Computed values

Task: estimate the DFT-r2SCAN result for the barium tantalum cobalt oxide BaTaCoO6 (P312, No. 149) (FM configuration).
Answer: largest single-site spin moment (m_max) 1.426 μB

Q: What does DFT-PBEsol give for Ta2TiBi (Cmcm)?
A: The density of states within about 0.2 eV of the Fermi energy is 0.821 states/eV per atom.

Q: What does PBEsol+DMFT give for WMn2B4 (Immm) (+1.5% biaxial strain in the (010) plane)?
A: The calculated band gap Eg is 0.0 eV.

Q: What does DFT-PBEsol give for the Nb-Ir-Ni-Al compound NbIrNiAl (P4_2/mmc, No. 131)?
A: The density of states within about 0.2 eV of the Fermi energy is 0.662 states/eV per atom.

Q: What does DFT-PBEsol give for red lead (P4_2/mbc, No. 135) (+1% (100) biaxial strain)?
A: The calculated minimum vertical band gap is 1.198 eV.

Q: What does SOGGA11 give for the Ag-Al compound Ag8Al (I4/mmm, No. 139)?
A: The calculated band gap Eg is 0.0 eV.

Q: What does WC give for SrSi4O9 (P-6c2, No. 188) (remark: doubtful: it includes the strain energy of another functional's geometry)?
A: The ΔHf is -2.8 eV/atom.

Task: estimate the DFT-HSE06 result for the Ti-Ta-Mo-Ni compound Ti2TaMoNi2 (P4mm, No. 99).
Answer: volume 14 Å³/atom

Q: What does MACE-MPA-0 (machine-learned potential) give for the rhodium gallium germanide Rh3GaGe2 (P6/mmm, No. 191)?
A: The GH is 68.17 GPa, the E_Hill is 178.2 GPa, the elastic stiffness coefficient c11 is 245.7 GPa, the elastic stiffness coefficient c12 is 100.3 GPa, the elastic stiffness coefficient c13 is 98.64 GPa and the elastic stiffness coefficient c33 is 299.8 GPa.

Q: What does DFT-PBEsol give for BaPbTaNbO6 (F-43m, No. 216)?
A: The density of states within about 0.2 eV of the Fermi energy is 0.315 states/eV per atom, the GH is 62.61 GPa, the E_Hill is 169.6 GPa, the elastic stiffness coefficient c11 is 364.5 GPa, the elastic stiffness coefficient c12 is 109.4 GPa and the elastic stiffness coefficient c44 is 37.18 GPa.

Task: estimate the DFT-r2SCAN result for the platinum bismuth selenide PtBiSe (Pmn2_1, No. 31) (shear strain of +0.75% between the [001] and [100] directions).
Answer: nearest-neighbor distance averaged over all atoms 2.644 angstrom, d_min(Pt–first shell) 2.594 angstrom and longest center-to-vertex distance in the Pt coordination polyhedron 2.748 angstrom

Task: estimate the DFT-HSE06 result for the hafnium tungsten nitride HfW2N (P4/nmm, No. 129) (constrained to the HfTa2N lattice).
Answer: calculated band gap Eg 0.0 eV

Task: estimate the DFT-PBEsol result for SrTiF6 (R-3m).
Answer: volume 13 Å³/atom

Q: What does HSE06+D3(BJ) give for the niobium telluride Nb5Te2 (I4/mmm, No. 139) (remark: without LO-TO splitting)?
A: The highest optical phonon frequency at Γ is 251 cm^-1.

Q: What does DD-RSH-CAM give for RbNiO6I (P312)?
A: The calculated band gap Eg is 4.7 eV.

Task: estimate the DFT-r2SCAN result for Ge3Si2C (P3m1, No. 156) (+3% strain along [0001], no Poisson relaxation).
Answer: density of states within about 0.4 eV of the Fermi energy 0.129 states/eV per atom, ΔE vs. the undeformed cell 12.03 meV/atom and stress along the uniaxial loading direction (positive for tension) 6.855 GPa